Calculated properties

α-Ga2O3 (R-3c) with 1.56 % of the Ga atoms substituted by Ce, i.e. 6.5×10²⁰ Ce per cm³, periodic array of neutral dopants, at the undoped r2SCAN lattice, no spin-orbit coupling; TASK on r2SCAN geometries (remark: not checked against measurements; dopant states pin the Fermi level, so the carrier count is an estimate); mean energy of the second-lowest minority-spin Ce f level in the conduction band (above the valence band edge) 7.16 eV; bottom of the second-lowest minority-spin Ce f level in the conduction band (above the valence band edge) 7.13 eV; top of the second-lowest minority-spin Ce f level in the conduction band (above the valence band edge) 7.19 eV; filling of the second-lowest minority-spin Ce f level in the conduction band 0.0 %; share on Ce of the second-lowest minority-spin Ce f level in the conduction band 70 %